{"compound": "cubic CaF2", "system": "gold interstitial defect", "method": "hybrid DFT (HSE06)", "remark": "a lower state may be missing; the guest may have taken a host atom's site; spin-orbit coupling matters here, and is left out; less sure for a partly filled d or f shell; the host's gap may be too narrow; this method missed its lab check", "(2+/+) defect level above the top of the valence band [eV]": 2.34, "(2+/+) defect level below the bottom of the conduction band [eV]": 7.10, "(+/-) defect level above the top of the valence band [eV]": 5.85, "(+/-) defect level below the bottom of the conduction band [eV]": 3.59}
{"compound": "Si-doped tetragonal Hf0.75Zr0.25O2 (P42/nmc) with 6.25% of the cation sites substituted", "system": "stress-free, one quasi-random Hf23Zr7Si2O64 cell", "method": "DFT (r2SCAN)", "remark": "not checked against measurements; the tetragonal cell is distorted, and is tetragonal only on average; the cell is held, and may deform if free", "mean high-frequency relative permittivity": 4.70}
{"compound": "one fluorine atom introduced into the amorphous Ru80P20 structure", "system": "mean over cells, most stable site half filled in equilibrium with ideal F2 gas", "method": "PBEsol on rescaled r2SCAN geometries", "remark": "not checked against measurements; a most stable site has a host atom moved to another place, and a lower one may have been missed; a learned potential made the glass", "common logarithm of the gas pressure p (bar) at 25 °C": -9.4, "common logarithm of the gas pressure p (bar) at 100 °C": -5.9, "common logarithm of the gas pressure p (bar) at 400 °C": 0.3}
{"compound": "WS2 (2H polytype, P63/mmc) containing 7.7×10²⁰ Tc atoms per cm³ on 4.17% of its W lattice sites", "system": "bulk layered crystal, periodic array of neutral dopants, at the undoped r2SCAN+rVV10 lattice, site symmetry mm2, no spin-orbit coupling", "method": "TASK on r2SCAN+rVV10 geometries", "remark": "not checked against measurements; another form is close in energy, and other methods may prefer it", "calculated mean in-gap impurity-band position ⟨E_IB⟩ − E_VBM (majority spin) [eV]": 0.80, "calculated E_bottom(in-gap impurity band, majority spin) − E_V [eV]": 0.63, "calculated highest energy of the dopant-induced gap band in the majority spin channel with respect to the VBM [eV]": 0.88, "occupancy of the majority-spin in-gap impurity band [%]": 100, "Tc-projected weight of the in-gap impurity band (majority spin) [%]": 34, "degree of localisation of the majority-spin in-gap impurity band on the atoms neighbouring Tc [%]": 16}
{"compound": "hexagonal La2O3", "system": "pair made of substitutional nitrogen on the oxygen site and substitutional silicon on the lanthanum site, charge +3, at a 4-fold site of O, C1 symmetry, local vibrational mode: the 3rd highest of 5, mainly a stretch of O-Si", "method": "HSE06 at r2SCAN's lattice", "remark": "its lab check passed, but had no case like this", "harmonic vibrational wavenumber [1/cm]": 871}
{"compound": "a parallel bilayer of GaSe-type InS on SnSe2 in AbC BccB stacking", "system": "sites lettered from the bottom, anions in capitals, strained to a common lattice", "method": "rev-vdW-DF2", "remark": "not checked against measurements", "electrostatic potential step Δφ across the slab (vacuum above minus below) [mV]": 10.8, "frequency of the shearing vibration between rigid layers [1/cm]": 14.4, "layer-breathing mode (LBM) frequency for rigid layers [1/cm]": 27.0}
{"compound": "OH-covered a-SiO2 with 4.1 OH sites per nm²", "system": "reaction O-H* + Ta(NMe2)5 → O-Ta(NMe2)4* + HNMe2 (first ligand exchange), 1.45 nm² cell", "method": "r2SCAN+rVV10", "remark": "not checked against measurements; one patch of a glass that a learned potential made", "energy of adsorption of the unreacted species (exothermic taken as negative) [eV]": -1.27, "reaction energy with reactants and products at infinite separation [eV]": -1.47, "overall reaction energy at the most favourable site found (isolated reactants → isolated products) [eV]": -1.95, "energy of the adsorbed products relative to the separated reactants, prior to desorption [eV]": -1.96, "energy of desorption of the volatile reaction product [eV]": 0.49}
{"compound": "BiSbTe3", "space_group": "No. 10", "system": "silicon interstitial defect, an ordered alloy", "method": "r2SCAN+rVV10 with HSE06 band edges", "remark": "a lower state may be missing; a further charge may be stable; this method missed its lab check", "highest stable charge state [e]": 4, "lowest stable net charge [e]": 0.00}
{"compound": "(Ge)(O)(Si)Si dangling-bond center, with the DB on the central Si, near the SiO2/Si0.5Ge0.5(001) interface (Si0.5Ge0.5 coherently strained to Si)", "system": "0.7 Å into the Si0.5Ge0.5 from interface 2, total charge 0, reaction: Si• + HF → Si-F + H", "method": "hybrid DFT (HSE06)", "remark": "one path at one site in one model; the released atom ends up bonded, not free; an end point may not be fully relaxed; the climb out of an intermediate well exceeds this barrier; more than one step, with one saddle converged; the path dips below its start; not checked against measurements", "forward energy barrier [eV]": 0.28}
{"compound": "gaseous GeCl(NMe2)2", "system": "name: chlorobis(dimethylamido)germanium", "method": "binary-encounter-Bethe (BEB) theory on Hartree-Fock orbitals with an ωB97M-V threshold", "remark": "this method missed its lab check; its ionization threshold is unsure", "peak electron-impact total ionization cross section (TICS) [Å²]": 21.4}
{"compound": "a regular Si-O bond near the interface of HfO2/SiO2 on Si(110)", "system": "1.0 Å into the amorphous SiO2 from interface 1, the upper (110) face of Si against SiO2, total charge 0, reaction: among the atoms of Si-O + H2O, a step that breaks O-H and forms O-H, O-Hf and Si-O", "method": "r2SCAN + harmonic transition-state theory", "remark": "one path at one site in one model; a more direct path may be much lower; may include a change elsewhere in the stack; only H's modes are counted; no tunnelling; not checked against measurements", "H/D KIE for the forward step at 125 °C": 2.8, "H/D KIE for the forward step at 400 °C": 2.0, "deuterium kinetic isotope effect (k_H/k_D) for the backward reaction at 125 °C": 3.4, "deuterium kinetic isotope effect (k_H/k_D) for the backward reaction at 400 °C": 2.3}
{"compound": "polar Pca2₁ phase of HfO2 with 12.5 cat.% V and N on 6.25% of anion sites", "system": "stress-free, one quasi-random Hf28V4O60N4 cell", "method": "DFT (r2SCAN)", "remark": "not checked against measurements", "isotropic aggregate bulk modulus, (K_V + K_R)/2 [GPa]": 168, "isotropic aggregate shear modulus, (G_V + G_R)/2 [GPa]": 81}
{"compound": "amorphous HfO2 with an unpassivated surface", "system": "etch step *HfBr + HBr(g) → *HfBr-Br + H (on 1 O) (HBr splitting its H-Br bond; once the site has reacted with 1 HBr), 1.19 nm² cell", "method": "RPBE//r2SCAN+rVV10", "remark": "not checked against measurements; one patch of a glass that a learned potential made; the product is barely a minimum", "E(product) − E(separated reactants) [eV]": 0.73}
{"compound": "CuAl", "space_group": "No. 12", "system": "random substitution of copper by chlorine, 6.0 per 100 lattice sites, or 12% of the Cu sites", "method": "DFT (PBEsol)", "remark": "the lattice partly rebuilt itself on relaxing", "N(E_F) [states/(eV atom)]": 0.25}
{"compound": "hydroxylated wurtzite ZnO(10-10), with 3.0 terminal OH, 3.0 bridging OH and 3.0 H2O per nm²", "system": "O atom (in C2H3O2; bonded to C; accepting 2 H bonds from O) of reacted acetic acid (split into C2H3O2 (on Zn) and H (on O)), coverage 0.75 per nm²", "method": "PBEsol ΔSCF on r2SCAN+rVV10 geometries", "remark": "not checked against measurements; other products may be lower", "O 1s BE shift (reference: O attached to C in AcOH vapor) [eV]": -1.81}
{"compound": "ZrSiO4", "space_group": "I41/amd", "system": "P on Si's site next to a vacancy of Zr, charge -1", "method": "DFT (r2SCAN)", "remark": "such values missed their lab check", "initial-state O 1s core-level binding energy shift relative to the pristine crystal for an atom 2.9 Å from the defect center (higher value of 2 inequivalent site types at that distance) [eV]": 1.85, "initial-state Si 2p core-level binding energy shift relative to the pristine crystal for an atom 3.3 Å from the defect center [eV]": -0.79, "initial-state O 1s core-level binding energy shift relative to the pristine crystal for an atom 3.6 Å from the defect center [eV]": 2.26, "initial-state O 1s core-level binding energy shift relative to the pristine crystal for an atom 4.0 Å from the defect center [eV]": -1.22, "initial-state Si 2p core-level binding energy shift relative to the pristine crystal for an atom 4.4 Å from the defect center [eV]": 0.03, "initial-state Si 2p core-level binding energy shift relative to the pristine crystal for an atom 4.5 Å from the defect center [eV]": -0.16}